Calculated properties

Cd6S5O (R3); optB88-vdW (remark: doubtful: it includes the strain energy of another functional's geometry); ΔE_mix vs. P63mc CdO and P63mc CdS 22.63 meV per atom